First-principles data

At the r²SCAN level, orthorhombic NiInSn2 [Cmce, orthorhombic] shows a density of 8.14 g/cm³, an energy above competing phases of 84 meV/atom, a cohesive energy of 3.43 eV/atom and a states at Fermi level of 0.38 per eV per atom. According to r²SCAN, rhombohedral Co9Sn4Ge7 [R-3m, rhombohedral] has a density of 7.68 g/cm³, a cohesive energy of 4.10 eV/atom and a states at Fermi level of 0.44 per eV per atom. At the r²SCAN+U level, triclinic Cs8TaMo3O16 [P-1, triclinic] shows a density of 4.50 g/cm³ and an energy above competing phases of 62 meV/atom. According to r²SCAN+rVV10, Sn16HTe16 [I4mm] (no spin) has a density of 6.37 g/cm³, a cohesive energy of 3.20 eV/atom and a states at Fermi level of 0.049 per eV per atom. At the r²SCAN level, monoclinic CuP15 [P2_1/c, monoclinic] (no spin) shows a density of 2.34 g/cm³ and a cohesive energy of 3.47 eV/atom. According to r²SCAN+rVV10, hexagonal ThMn2 [P6/mmm, hexagonal] has a density of 8.72 g/cm³, a cohesive energy of 4.29 eV/atom and a states at Fermi level of 0.944 per eV per atom. At the r²SCAN level, orthorhombic KLiBa2B12Se2 [C222_1, orthorhombic] shows a density of 3.98 g/cm³ and a cohesive energy of 5.43 eV/atom. According to r²SCAN, trigonal Zr30In4BCBi18 [P31m, trigonal] has a density of 9.50 g/cm³, a cohesive energy of 4.85 eV/atom and a states at Fermi level of 0.44 per eV per atom. According to r²SCAN+rVV10, cubic La3Au3Sb4 [I-43d, cubic] has a density of 9.47 g/cm³, an energy above competing phases of -71 meV/atom and a cohesive energy of 4.58 eV/atom. Experimentally, Ni (fcc, Fm-3m) has a density of 8.8 g/cm³ (293 K). At the OFR2 level, hexagonal close-packed nickel shows a density of 9.35 g/cm³ and a states at Fermi level of 2.03 per eV per atom. At the PBEsol level, MgZr6N8 [Fm-3m] shows a density of 6.28 g/cm³, an energy above competing phases of 71 meV/atom and a states at Fermi level of 0.14 per eV per atom. At the r²SCAN+rVV10 level, trigonal In19P15Te6 [P31m, trigonal] shows a density of 5.10 g/cm³, a cohesive energy of 3.29 eV/atom and a states at Fermi level of 0.083 per eV per atom.